Calculated properties

Crystal & Case & Functional & Remark & Density of states at the Fermi level in cation plane 1 [per eV per cation] & Density of states at the Fermi level in cation plane 2 [per eV per cation] & Density of states at the Fermi level in cation plane 3 [per eV per cation] & Density of states at the Fermi level in cation plane 4 [per eV per cation] & Density of states at the Fermi level in cation plane 5 [per eV per cation] & Density of states at the Fermi level in cation plane 6 [per eV per cation] \\
\hline
ferroelectric Pca2_1 ZrO$_{2}$(111) film sandwiched between W-terminated WN(0001) electrodes under short-circuit conditions & t = 6 cation planes, WN (NiAs type) strained to film, abrupt, single-domain, P relative to Fm-3m fluorite, planes numbered along +P & r²SCAN+rVV10 & not checked against measurements & 0.039 & 0.0020 & 0.00013 & 0.00037 & 0.0057 & 0.13 \\
a shorted capacitor of polar (Pca21) Hf0.5Zr0.5O2 (001) between Si-ended MoSi2(001) electrodes & 8 cation planes thick, ordered alloy, tetragonal MoSi2 strained to fit the film, abrupt single-domain model, polarization counted from cubic fluorite, polarized from bottom to top, with one O vacancy in the outermost layer at the top interface, one per 53 Å², neutral cell, planes counted from the interface that the polarization points away from & r²SCAN+rVV10 & not checked against measurements & 0.088 & 0.0037 & 0.00027 & 2.7e-05 & 3.1e-05 & 0.00040 \\
a shorted capacitor of wurtzite Al0.67Sc0.33N (0001) between Pt(001) electrodes & 8 cation planes thick, ordered alloy with zigzag chains of the rarer cation, fcc Pt strained to fit the film, abrupt single-domain model, planes counted from the interface that the polarization points away from & r²SCAN+rVV10 & not checked against measurements; the electrode is strained by up to 5.8% & 0.027 & 0.0047 & 0.00054 & 0.00014 & 0.00031 & 0.0010 \\
polar Pca2_1 HfO$_{2}$(001) slab between the (111) faces of two copper electrodes shorted together & 8 cation planes thick, fcc Cu strained to fit the film, abrupt single-domain model, polarization counted from cubic fluorite, planes counted from the interface that the polarization points away from & r²SCAN+rVV10 & not checked against measurements; the electrode is strained by up to 5.3% & 0.052 & 0.0025 & 0.00017 & 1.8e-05 & 5.1e-05 & 0.00056 \\
FE BaTiO$_{3}$ (tetragonal, P4mm, (001) orientation) contacted on both sides by VN(001) electrodes shorted together & 17 cation planes thick, ending in TiO2, rock-salt VN strained to fit the film, abrupt single-domain model, planes counted from the interface that the polarization points away from & r²SCAN+rVV10 & not checked against measurements & 0.40 & 0.0050 & 0.14 & 0.0016 & 0.10 & 0.0013 \\
ferroelectric Pca2_1 Hf$_{0.5}$Zr$_{0.5}$O$_{2}$(001) film sandwiched between O-terminated IrO$_{2}$(100) electrodes under short-circuit conditions & 8 cation planes thick, ordered alloy, rutile IrO2 strained to fit the film, abrupt single-domain model, polarization counted from cubic fluorite, polarized from bottom to top, with one O vacancy in the outermost layer at the bottom interface, one per 79 Å², neutral cell, planes counted from the interface that the polarization points away from & r²SCAN+rVV10 & not checked against measurements; the film became distorted at an interface & 0.050 & 0.0019 & 0.00020 & 1.6e-05 & 1.4e-05 & 0.00016 \\
polar Pca2_1 Hf$_{0.5}$Zr$_{0.5}$O$_{2}$(111) slab between the (0001) faces of two ruthenium electrodes shorted together & 6 cation planes thick, ordered alloy, hcp Ru strained to fit the film, abrupt single-domain model, polarization counted from cubic fluorite, polarized from bottom to top, with one O vacancy just above cation plane 5 from the bottom (by its place in the cubic fluorite), on a site that is fourfold in the bulk, one per 45 Å², neutral cell, planes counted from the interface that the polarization points away from & r²SCAN+rVV10 & not checked against measurements & 0.093 & 0.0056 & 0.00035 & 0.00069 & 0.0082 & 0.16 \\
short-circuited metal-insulator-metal stack (metal: Cr(111), insulator: wurtzite Al$_{0.75}$Sc$_{0.25}$N(0001)) & 8 cation planes thick, ordered alloy with zigzag chains of the rarer cation, bcc Cr strained to fit the film, abrupt single-domain model, planes counted from the interface that the polarization points away from & r²SCAN+rVV10 & not checked against measurements; the electrode is strained by up to 7.1%; an electrode reconstructed & 0.022 & 0.0013 & 0.00015 & 2.9e-05 & 9e-05 & 0.00075 \\
polar o-phase (Pca21) HfO$_{2}$(001) with RuAl(110) top and bottom contacts shorted together & t = 8 cation planes, RuAl (CsCl type) strained to film, abrupt, single-domain, P relative to Fm-3m fluorite, planes numbered along +P & r²SCAN+rVV10 & not checked against measurements & 0.062 & 0.0028 & 0.00019 & 1.7e-05 & 4.6e-05 & 0.00055 \\
polar o-phase (Pca21) ZrO$_{2}$(001) with CoAl(110) top and bottom contacts shorted together & t = 8 cation planes, CoAl (CsCl type) strained to film, abrupt, single-domain, P relative to Fm-3m fluorite, planes numbered along +P & r²SCAN+rVV10 & not checked against measurements; the electrode is strained by up to 6.5% & 0.033 & 0.0023 & 0.00011 & 8.9e-06 & 2.1e-05 & 0.00033 \\
NiAl/AlN/NiAl stack in short circuit ((0001)-oriented wurtzite film, Ni-terminated (001) electrodes) & 8 cation monolayers, CsCl-structured NiAl epitaxially strained to the film, atomically sharp interfaces, single domain, layers counted from the interface P points away from & r²SCAN+rVV10 & not checked against measurements; the electrode is strained by up to 6.0% & 0.0055 & 0.0014 & 0.00012 & 2.2e-05 & 4.8e-05 & 0.00037 \\
tetragonal KNbO$_{3}$(001) thin film (space group P4mm) with platinum (001) top and bottom electrodes shorted together & 17 cation planes thick, ending in NbO2, fcc Pt strained to fit the film, abrupt single-domain model, planes counted from the interface that the polarization points away from & r²SCAN+rVV10 & not checked against measurements & 0.20 & 0.0068 & 0.017 & 0.00024 & 0.0049 & 0.00014 \\
ferroelectric Pca2_1 Hf$_{0.5}$Zr$_{0.5}$O$_{2}$(001) film sandwiched between Ti-terminated TiN(111) electrodes under short-circuit conditions & 8 cation planes thick, ordered alloy, rock-salt TiN strained to fit the film, abrupt single-domain model, polarization counted from cubic fluorite, polarized from bottom to top, with one O vacancy in the outermost layer at the top interface, one per 79 Å², neutral cell, planes counted from the interface that the polarization points away from & r²SCAN+rVV10 & not checked against measurements; the film became distorted at an interface & 0.24 & 0.014 & 0.0020 & 0.00033 & 0.0012 & 0.015 \\
short-circuited metal-insulator-metal stack (metal: Mo(110), insulator: wurtzite Al$_{0.67}$Sc$_{0.33}$N(0001)) & 8 cation planes thick, ordered alloy with zigzag chains of the rarer cation, bcc Mo strained to fit the film, abrupt single-domain model, with 2/3 N added for each outermost cation at its top interface, polarized toward the top interface, planes counted from the interface that the polarization points away from & r²SCAN+rVV10 & not checked against measurements & 0.042 & 0.0041 & 0.00053 & 6.8e-05 & 4.9e-05 & 0.00043 \\
polar Pca2_1 ZrO$_{2}$(111) slab between the (0001) faces of two ruthenium electrodes shorted together & 6 cation planes thick, hcp Ru strained to fit the film, abrupt single-domain model, polarization counted from cubic fluorite, polarized from bottom to top, with one O vacancy in the outermost layer at the top interface, one per 46 Å², neutral cell, planes counted from the interface that the polarization points away from & r²SCAN+rVV10 & not checked against measurements & 0.092 & 0.0049 & 0.00028 & 0.00038 & 0.0075 & 0.15 \\
TaN/Zn$_{0.67}$Mg$_{0.33}$O/TaN stack in short circuit ((0001)-oriented wurtzite film, Ta-terminated (111) electrodes) & 8 cation planes thick, ordered alloy with zigzag chains of the rarer cation, rock-salt TaN strained to fit the film, single domain, planes counted from the interface that the polarization points away from & r²SCAN+rVV10 & not checked against measurements; an interface reacted & 0.069 & 0.0048 & 0.00065 & 0.00017 & 0.00033 & 0.0026 \\
wurtzite Al$_{0.75}$Sc$_{0.25}$N(0001) capacitor with B-terminated TiB$_{2}$(0001) electrodes under short-circuit boundary conditions & 8 cation planes thick, ordered alloy with zigzag chains of the rarer cation, AlB2-type TiB2 strained to fit the film, abrupt single-domain model, planes counted from the interface that the polarization points away from & r²SCAN+rVV10 & not checked against measurements; the electrode is strained by up to 6.8% & 0.010 & 0.00046 & 4.4e-05 & 1.1e-05 & 3.7e-05 & 0.00024 \\
tetragonal KNbO$_{3}$(001) thin film (space group P4mm) with gold (001) top and bottom electrodes shorted together & 17 cation planes thick, ending in NbO2, fcc Au strained to fit the film, abrupt single-domain model, planes counted from the interface that the polarization points away from & r²SCAN+rVV10 & not checked against measurements & 0.051 & 0.0027 & 0.035 & 0.00093 & 0.094 & 0.0019 \\
a shorted capacitor of polar (Pca21) Hf0.5Zr0.5O2 (001) between Mo(110) electrodes & 8 cation planes thick, ordered alloy, bcc Mo strained to fit the film, abrupt single-domain model, polarization counted from cubic fluorite, with 1/2 O removed for each outermost cation at its top interface, polarized away from the top interface, planes counted from the interface that the polarization points away from & r²SCAN+rVV10 & not checked against measurements & 0.14 & 0.0092 & 0.00054 & 4.2e-05 & 4.6e-05 & 0.00060 \\
a shorted capacitor of wurtzite AlN (0001) between Al(110) electrodes & 8 cation planes thick, fcc Al strained to fit the film, abrupt single-domain model, planes counted from the interface that the polarization points away from & r²SCAN+rVV10 & not checked against measurements & 0.0053 & 0.00068 & 6.7e-05 & 1.3e-05 & 8.2e-05 & 0.00048 \\
tetragonal PbTiO$_{3}$(001) thin film (space group P4mm) with platinum (001) top and bottom electrodes shorted together & 17 cation planes thick, ending in TiO2, fcc Pt strained to fit the film, abrupt single-domain model, with Nb in place of all the outermost cations at its top interface, polarized toward the top interface, planes counted from the interface that the polarization points away from & r²SCAN+rVV10 & not checked against measurements & 0.041 & 0.0033 & 0.00089 & 0.00011 & 2.3e-05 & 1e-05 \\
a shorted capacitor of polar (Pca21) Hf0.5Zr0.5O2 (001) between W(110) electrodes & 8 cation planes thick, ordered alloy, bcc W strained to fit the film, abrupt single-domain model, polarization counted from cubic fluorite, with 1/6 O removed for each outermost cation at its top interface, polarized toward the top interface, planes counted from the interface that the polarization points away from & r²SCAN+rVV10 & not checked against measurements & 0.11 & 0.0056 & 0.00031 & 2.6e-05 & 6.4e-05 & 0.00088 \\
w-Al$_{0.67}$Sc$_{0.33}$N(0001) capacitor with RuO$_{2}$-terminated SrRuO$_{3}$(001) electrodes under short-circuit boundary conditions & 8 cation planes thick, ordered alloy with zigzag chains of the rarer cation, cubic perovskite SrRuO3 strained to fit the film, single domain, planes counted from the interface that the polarization points away from & r²SCAN+rVV10 & not checked against measurements; the electrode is strained by up to 6.2%; an electrode reconstructed; an interface reacted & 0.026 & 0.0036 & 0.00081 & 0.00016 & 0.00011 & 0.00053 \\
a shorted capacitor of polar (Pca21) ZrO2 (001) between Nb(110) electrodes & 8 cation planes thick, bcc Nb strained to fit the film, abrupt single-domain model, polarization counted from cubic fluorite, planes counted from the interface that the polarization points away from & r²SCAN+rVV10 & not checked against measurements & 0.15 & 0.011 & 0.0010 & 0.00016 & 0.00032 & 0.0037 \\